We ran r2SCAN+rVV10 on Pca2₁ HfO2 with 25% Zr on the cation sites (σ = 0, Hf24Zr8O64 SQS (one configuration), monodomain, direction 1 = longest axis, direction 3 = +P defined from the fluorite structure) (remark: not checked against measurements) and found that its C44 is 96 GPa, its C55 is 98 GPa and its C66 is 139 GPa.
We ran r2SCAN+rVV10 on Pca2₁ HfO2 with 6.25% C on the cation sites (σ = 0, Hf30C2O64 SQS (one configuration), monodomain, direction 1 = longest axis, direction 3 = +P defined from the fluorite structure) (remark: not checked against measurements) and found that its C44 is 82 GPa, its C55 is 82 GPa and its C66 is 116 GPa.